Simulation summary

compound & system & method & remark & result \\
\hline
reaction RhCp(CO)* → Rh(Cp)* + CO* on Rh(111) & - & harmonic transition-state theory on optB88-vdW//rev-vdW-DF2 & the same calculation in rev-vdW-DF2 missed its lab check on barriers & log₁₀ of the forward rate constant k$_f$ (s⁻¹) at 200 °C 11.4; log₁₀ of the forward rate constant k$_f$ (s⁻¹) at 300 °C 11.8; log₁₀ of the forward rate constant k$_f$ (s⁻¹) at 400 °C 12.1; log10 k$_b$ (s⁻¹ per site, unit coverages) at 300 °C 10.8 \\
the reaction Ru(EtCp)(dmpd)* → Ru(dmpd)* + (EtCp)* on Ru(0001) precovered with 5.0 O per nm² & 1.59 nm² cell, dmpd: 2,4-dimethylpentadienyl & harmonic transition-state theory on rev-vdW-DF2 & this method missed its lab check on clean surfaces' barriers; the saddle is mainly another motion than the bond's breaking; may be too fast, as any rise to the separated fragments isn't counted & log₁₀ of the forward rate constant k$_f$ (s⁻¹) at 200 °C -6.4; log₁₀ of the forward rate constant k$_f$ (s⁻¹) at 300 °C -3.0; log₁₀ of the forward rate constant k$_f$ (s⁻¹) at 400 °C -0.6; log10 γ (reaction probability per gas-phase collision with the surface, no blocking by the layer, 300 °C) -7.2 \\
conversion of surface-bound cyclo[C(CH$_2$CH$_3$)(O)CCHCHCHCH] to cyclo[C(CH$_2$CH$_3$)(O)CCCHCHCH] by O adatoms, with OH* as co-product, on Mo(321) & - & harmonic transition-state theory on r2SCAN+rVV10//rev-vdW-DF2 & the same calculation in rev-vdW-DF2 missed its lab check on barriers & log₁₀(k$_1$/s⁻¹), forward step, per site with θ = 1 for each adsorbed reactant, T = 200 °C 0.8; log₁₀(k$_1$/s⁻¹), forward step, per site with θ = 1 for each adsorbed reactant, T = 300 °C 3.1; log₁₀(k$_1$/s⁻¹), forward step, per site with θ = 1 for each adsorbed reactant, T = 400 °C 4.7; log10 k$_b$ (s⁻¹ per site, unit coverages) at 300 °C 2.4 \\
*CH$_3$C(CH$_3$)NCCH → *CH$_3$C(CH$_2$)NCCH + *H on the Co/Si-terminated CoSi(100) facet & - & harmonic transition-state theory on r2SCAN+rVV10//rev-vdW-DF2 & the same calculation in rev-vdW-DF2 missed its lab check on barriers; the slab's lower magnetic state isn't used & log₁₀ of the forward rate constant k$_f$ (s⁻¹) at 200 °C 10.6; log₁₀ of the forward rate constant k$_f$ (s⁻¹) at 300 °C 10.9; log₁₀ of the forward rate constant k$_f$ (s⁻¹) at 400 °C 11.0; log10 k$_b$ (s⁻¹ per site, unit coverages) at 300 °C 9.5; log10 of the reaction probability per gas-surface collision at 300 °C 0.0 \\
the reaction AlH3(N(CH3)3)* → AlH3* + N(CH3)3* on Al/Ni-terminated NiAl(110) precovered with 22.4 Ni per nm² & 0.94 nm² cell & harmonic transition-state theory on RPBE//rev-vdW-DF2 & a bond is so stretched that an adsorbate may be little more than its pieces; an adsorbed state may be short-lived; it may split as it lands; the barrier may be far too high, as the path may not begin at the reactant's lowest pose; only an estimate, as no saddle converged; may be too fast, as any rise to the separated fragments isn't counted & log₁₀ of the forward rate constant k$_f$ (s⁻¹) at 200 °C 4.2; log₁₀ of the forward rate constant k$_f$ (s⁻¹) at 300 °C 5.8; log₁₀ of the forward rate constant k$_f$ (s⁻¹) at 400 °C 6.9 \\
CHCHCHCHCCHO(a) → CCHCHCHCCHO(a) + H(a) on the Ir(211) facet & - & harmonic transition-state theory on rev-vdW-DF2 & this method missed its lab check on barriers & log₁₀ of the forward rate constant k$_f$ (s⁻¹) at 200 °C 4.0; log₁₀ of the forward rate constant k$_f$ (s⁻¹) at 300 °C 5.7; log₁₀ of the forward rate constant k$_f$ (s⁻¹) at 400 °C 6.9; log10 k$_b$ (s⁻¹ per site, unit coverages) at 300 °C 5.1 \\
surface step Ir(CH$_3$)F$_5$* + H* → IrF$_5$* + CH$_4$* on the Al/Ir-terminated (110) face of IrAl & - & harmonic transition-state theory on optB88-vdW//rev-vdW-DF2 & the same calculation in rev-vdW-DF2 missed its lab check on barriers; only an estimate, as no saddle converged & log₁₀(k$_1$/s⁻¹), forward step, per site with θ = 1 for each adsorbed reactant, T = 200 °C 1.4; log₁₀(k$_1$/s⁻¹), forward step, per site with θ = 1 for each adsorbed reactant, T = 300 °C 3.7; log₁₀(k$_1$/s⁻¹), forward step, per site with θ = 1 for each adsorbed reactant, T = 400 °C 5.4; log10 k$_b$ (s⁻¹ per site, unit coverages) at 300 °C -8.1 \\
the reaction CH2C(CH)N* → CH2CCH* + N* on Ni/Si-terminated NiSi(010) (axes b < a < c) & - & harmonic transition-state theory on r2SCAN+rVV10//rev-vdW-DF2 & the same calculation in rev-vdW-DF2 missed its lab check on barriers & log₁₀ of the forward rate constant k$_f$ (s⁻¹) at 200 °C -1.6; log₁₀ of the forward rate constant k$_f$ (s⁻¹) at 300 °C 1.1; log₁₀ of the forward rate constant k$_f$ (s⁻¹) at 400 °C 3.0; log10 k$_b$ (s⁻¹ per site, unit coverages) at 300 °C -8.8 \\
reaction Ru(C6H6)(chd)* → Ru(C6H6)* + chd* on Ru/Si-terminated CsCl-type RuSi(110) & chd: 1,3-cyclohexadiene & harmonic transition-state theory on RPBE//rev-vdW-DF2 & only an estimate, as no saddle converged; the reactant is unbound in this method, so this means little & log₁₀ of the forward rate constant k$_f$ (s⁻¹) at 200 °C -19.7; log₁₀ of the forward rate constant k$_f$ (s⁻¹) at 300 °C -13.8; log₁₀ of the forward rate constant k$_f$ (s⁻¹) at 400 °C -9.7 \\
Al(CH$_3$CH(CH$_2$)CH$_3$)(acac)* dissociation into Al(acac)* and CH$_3$CH(CH$_2$)CH$_3$* on Al/Co-terminated CoAl(110) & acac: acetylacetonate & harmonic transition-state theory on rev-vdW-DF2 & this method missed its lab check on barriers; the program warned about an electronic state; an earlier saddle may be higher & log₁₀ of the forward rate constant k$_f$ (s⁻¹) at 200 °C 7.5; log₁₀ of the forward rate constant k$_f$ (s⁻¹) at 300 °C 8.8; log₁₀ of the forward rate constant k$_f$ (s⁻¹) at 400 °C 9.7 \\
the reaction BHOC(CH3)(CHC(CH3)(O))* → acac* + BH* on Ni(111) & acac: acetylacetonate & harmonic transition-state theory on RPBE//rev-vdW-DF2 & - & log₁₀ of the forward rate constant k$_f$ (s⁻¹) at 200 °C 0.6; log₁₀ of the forward rate constant k$_f$ (s⁻¹) at 300 °C 2.9; log₁₀ of the forward rate constant k$_f$ (s⁻¹) at 400 °C 4.5; log10 k$_b$ (s⁻¹ per site, unit coverages) at 300 °C 7.5 \\
reaction Al(CH3CH(CH2)CH3)2(acac)* → Al(CH3CH(CH2)CH3)(acac)* + CH3CH(CH2)CH3* on Al-terminated θ-CuAl2(001) & acac: acetylacetonate & harmonic transition-state theory on rev-vdW-DF2 & this method missed its lab check on barriers; the saddle has no imaginary mode on a rigid slab & log₁₀ of the forward rate constant k$_f$ (s⁻¹) at 200 °C 6.1; log₁₀ of the forward rate constant k$_f$ (s⁻¹) at 300 °C 7.3; log₁₀ of the forward rate constant k$_f$ (s⁻¹) at 400 °C 8.2; log10 k$_b$ (s⁻¹ per site, unit coverages) at 300 °C 3.4; log10 of the reaction probability per gas-surface collision at 300 °C 0.0 \\
reaction WBr$_2$* + H* → WBr* + HBr* on the W(110) surface & - & harmonic transition-state theory on RPBE//rev-vdW-DF2 & probably too high; only an estimate, as no saddle converged & log₁₀(k$_1$/s⁻¹), forward step, per site with θ = 1 for each adsorbed reactant, T = 200 °C -10.2; log₁₀(k$_1$/s⁻¹), forward step, per site with θ = 1 for each adsorbed reactant, T = 300 °C -5.8; log₁₀(k$_1$/s⁻¹), forward step, per site with θ = 1 for each adsorbed reactant, T = 400 °C -2.6; log10 k$_b$ (s⁻¹ per site, unit coverages) at 300 °C 12.0 \\
reaction Mo(N(CH3)2)4(NH2)* → Mo(N(CH3)2)4(NH)* + H* on Mo/N-terminated β-Mo2N(001) & - & harmonic transition-state theory on rev-vdW-DF2 & this method missed its lab check on barriers & log₁₀ of the forward rate constant k$_f$ (s⁻¹) at 200 °C 2.7; log₁₀ of the forward rate constant k$_f$ (s⁻¹) at 300 °C 4.5; log₁₀ of the forward rate constant k$_f$ (s⁻¹) at 400 °C 5.8; log10 k$_b$ (s⁻¹ per site, unit coverages) at 300 °C -1.4 \\
*AlF$_2$I → *AlFI + *F on Al$_3$Ti(110) (Al-terminated) & - & harmonic transition-state theory on optB88-vdW//rev-vdW-DF2 & the same calculation in rev-vdW-DF2 missed its lab check on barriers & log₁₀ of the forward rate constant k$_f$ (s⁻¹) at 200 °C 6.3; log₁₀ of the forward rate constant k$_f$ (s⁻¹) at 300 °C 7.5; log₁₀ of the forward rate constant k$_f$ (s⁻¹) at 400 °C 8.4; log10 k$_b$ (s⁻¹ per site, unit coverages) at 300 °C 11.5; log10 of the reaction probability per gas-surface collision at 300 °C 0.0 \\
the reaction CH3C* → CH3* + C* on Si-terminated IrSi(011) (axes b < a < c) & - & harmonic transition-state theory on RPBE//rev-vdW-DF2 & - & log₁₀ of the forward rate constant k$_f$ (s⁻¹) at 200 °C -9.5; log₁₀ of the forward rate constant k$_f$ (s⁻¹) at 300 °C -5.6; log₁₀ of the forward rate constant k$_f$ (s⁻¹) at 400 °C -2.8; log10 k$_b$ (s⁻¹ per site, unit coverages) at 300 °C -1.6 \\